crystal & space group & case & method & volume [Å³/atom] \\
\hline
NbTi2O6 & P42/mnm & - & DFT (PBEsol) & 10.8 \\
triclinic Li$_{2}$C$_{2}$N$_{2}$SeS & P1 & P1 ordering, 67% unlike pairs & SevenNet-0 (machine-learned potential) & 22.8 \\
tetragonal Lu$_{2}$Pd$_{3}$ZnSi$_{4}$ & P-4m2 & - & DFT (PBEsol) & 16.3 \\
orthorhombic MgCdHfO$_{4}$ & Imma & - & DFT (PBEsol) & 12.7 \\